Computed values

With r2SCAN+rVV10 with HSE06 band edges, we obtain for an O-for-Sb substitution in barium antimonide Ba5Sb4 in Cmce (defect on 8d at 0.2, 0, 0, under the growth conditions where it forms most easily) a charge-state +1 formation energy (EF at the VB maximum) of 1.48 eV, a charge-state 0 formation energy (EF at the VB maximum) of 1.82 eV and a charge-state -1 formation energy (EF at the VB maximum) of 2.26 eV.
With r2SCAN with HSE06 band edges, we obtain for a N-for-Sb substitution in orthorhombic ZnSb in Pbca (defect formation energy minimized over growth conditions) an E_form (EF at midgap) of 2.61 eV.
Calculations on an intermetallic La4ZnIn3(001) slab in P4/mmm (La termination above Zn) with r2SCAN yield an electron work function of 2.91 eV.
Calculations on a Ba antisite on the La site in barium lanthanum zinc oxide BaLa2ZnO5 in I4/mcm with r2SCAN with HSE06 band edges (remark: further charges may be stable) yield a zero-phonon line (ZPL) for electron capture at q = 0 of 4.01 eV, a relaxation energy for electron capture in charge state 0 of 0.88 eV, a ⟨ħω⟩ (e⁻ capture, initial q = 0) of 58 meV, a HR factor S, lower limit (e⁻ capture, charge state 0) of 15.1, a classical nonradiative multiphonon (NMP) barrier for electron capture in charge state 0 of 2.80 eV and a photoluminescence peak energy for radiative recombination of a conduction-band electron with the defect in charge state 0 of 3.13 eV.
With HSE06, we obtain for interstitial C in SiC in P3m1 a (+2/+1) thermodynamic transition level above the valence band edge of 0.72 eV, a (+2/+1) thermodynamic transition level below the conduction band edge of 1.91 eV, a (+1/0) thermodynamic transition level above the valence band edge of 1.50 eV, a (+1/0) thermodynamic transition level below the conduction band edge of 1.13 eV, a (0/-1) thermodynamic transition level above the valence band edge of 2.46 eV and a (0/-1) thermodynamic transition level below the conduction band edge of 0.18 eV.
Calculations on a dilute Si solute in L12 TiAl3 in Pm-3m with r2SCAN (remark: it replaces Al) yield a solution enthalpy at the solid solubility limit of 0.82 eV and a volume change of the host lattice of -3.0 Å³ per solute atom.
With r2SCAN+rVV10 with HSE06 band edges, we obtain for Cr on In's site in AgIn2PSe2 in I-4m2 (in the growth that favours it most) (remark: further charges may be stable) an E_form (EF at midgap) of 1.63 eV.
Calculations on the (100) surface of yttrium magnesium silicide Y2MgSi2 in P4/mbm (Mg termination above Si) with r2SCAN yield an electron work function of 3.89 eV.
With r2SCAN, we obtain for interstitial Sn diffusion in corundum Al2O3 in R-3c (net charge 0) (remark: In r2SCAN a form with the displaced host atom further from the guest, or the host further rearranged, lies up to 0.4 eV below the lowest compact form) a ΔEm for 3D migration of 2.19 eV.
With r2SCAN+rVV10, we obtain for a C5H4N2O5Pb(011) slab in P2_1/c (HO termination above CN (out of C2H5ON2), CH5ON (out of C2H5ON2) and C, from the bulk band edges) an electron affinity of 3.38 eV.
With r2SCAN, we obtain for a chemically disordered alloy of (Mg0.881Pd0.119)2Si in Fm-3m a heat of mixing of 66.7 meV atom⁻¹, an alloy interaction parameter of 0.954 eV per shared site, a net spin magnetization of 0.00 μ_B/atom, a volumetric mass density of 2.61 g/cc and a relative excess volume V^E/V_Vegard of -0.3 %.
With r2SCAN, we obtain for a neutral vacant Bi site in Bi12SiO20 in I23 (Bi-rich) a formation energy without structural relaxation of 8.30 eV and a net moment change of 1 μB.
With HSE06, we obtain for C on O's site next to Ti on Zr's site in monoclinic ZrO2 in P21/c (remark: the host may rearrange around C_O–Ti_Zr(+6); C_O–Ti_Zr(+6) may not be converged) a metastable (+6/+5) thermodynamic transition level above the valence band edge of 2.77 eV and a metastable (+6/+5) thermodynamic transition level below the conduction band edge of 2.43 eV.
Calculations on S on O's site in MgO2 in Pa-3 (in equilibrium with the phases into which the crystal would decompose) with r2SCAN with HSE06 band edges (remark: further charges may be stable) yield a charge-state +1 formation energy (EF at the VB maximum) of 6.04 eV and a charge-state 0 formation energy (EF at the VB maximum) of 7.51 eV.
With r2SCAN, we obtain for the (101) surface of BaMoO4 in I41/amd (ending in O over Mo, O and 2 O) an O surface-atom displacement along the outward normal, referenced to the slab center of -0.16 Å.
With DD-RSH-CAM, we obtain for a vacant S site in monoclinic Cu2SiS3 (Wyckoff site 4a, x = 0.37, y = 0.42, z = 0.12) (remark: further charges may be stable) a (0/-1) thermodynamic transition level above the valence band edge of 2.21 eV, a (0/-1) thermodynamic transition level below the conduction band edge of 0.74 eV, a (-1/-2) thermodynamic transition level above the valence band edge of 2.49 eV and a (-1/-2) thermodynamic transition level below the conduction band edge of 0.46 eV.
With HSE06, we obtain for a Sb2S3(011) slab in P2_1/m (2 Sb termination above S, from the bulk band edges) an electron affinity of 3.59 eV.
Calculations on Ge on N's site in BeGeN2 in Pna21 (site 4a at 0.09 0.63 0.39, in equilibrium with the phases into which the crystal would decompose) with r2SCAN with HSE06 band edges (remark: further charges may be stable) yield a charge-state +3 formation energy (EF at the VB maximum) of 2.87 eV, a charge-state +2 formation energy (EF at the VB maximum) of 3.65 eV, a charge-state +1 formation energy (EF at the VB maximum) of 4.77 eV, a charge-state 0 formation energy (EF at the VB maximum) of 6.75 eV and a charge-state -1 formation energy (EF at the VB maximum) of 9.83 eV.
Calculations on a vanadium-for-Zn substitution in zinc beryllium selenide Zn3BeSe4 in I-42m (Wyck. 4d, x/a = 0, y/b = 0.5, z/c = 0.25) with HSE06 yield a (+1/0) thermodynamic transition level above the valence band edge of 1.30 eV and a (+1/0) thermodynamic transition level below the conduction band edge of 1.68 eV.
With DD-RSH-CAM, we obtain for Hg on Mg's site in MgHgS2 in P3m1 a (+4/0) thermodynamic transition level above the valence band edge of 0.40 eV and a (+4/0) thermodynamic transition level below the conduction band edge of 1.91 eV.
Calculations on interstitial Hf in ordered Hf0.75Zr0.25O2 in I-42m with DD-RSH-CAM (remark: further charges may be stable) yield a (+4/+2) thermodynamic transition level above the valence band edge of 4.73 eV, a (+4/+2) thermodynamic transition level below the conduction band edge of 2.49 eV, a (+2/+1) thermodynamic transition level above the valence band edge of 5.37 eV, a (+2/+1) thermodynamic transition level below the conduction band edge of 1.84 eV, a (+1/0) thermodynamic transition level above the valence band edge of 5.42 eV and a (+1/0) thermodynamic transition level below the conduction band edge of 1.80 eV.
Calculations on an intermetallic ScCu2Al(100) slab in Fm-3m (2 Cu termination above ScAl) with r2SCAN yield an electron work function of 4.37 eV.
Calculations on an As2S3O12(001) slab in P2_1/c (O termination above 2 O, from the bulk band edges) with r2SCAN+rVV10 yield an ionization potential of 9.01 eV.
With HSE06, we obtain for a N-for-O substitution in zinc indium gallium oxide ZnInGaO4 in R3m (Wyckoff site 3a, x = 0, y = 0, z = 0.1) a FWHM at 300 K of the luminescence from hole capture by a centre of charge -1 of 0.60 eV.